Computed values

Task: estimate the HSE06+D3(BJ) result for monoclinic La$_2$Pt$_2$IBr [C2/m].
Answer: calculated bandgap 1.50 eV

Q: What does r2SCANh give for rhombohedral SrSn$_2$N$_2$ [R$\bar{3}$m]?
A: The calculated bandgap is 1.64 eV.

Task: estimate the WC result for tetragonal LiHg$_2$AlSe$_4$ [I$\bar{4}$] ((110) plane strained biaxially by +3%).
Answer: calculated bandgap 0.68 eV

Task: estimate the HSE06 result for trigonal Al$_2$NP [P3m1] (+1% biaxial (0001) strain at constant perpendicular cell length).
Answer: calculated bandgap 0.72 eV